DFT results

| compound | space group | functional | ρλ product along [001] [10⁻¹⁶ Ω m²] |
|---|---|---|---|
| NbGeAs | P4/nmm, no. 129 | r²SCAN | 34.05 |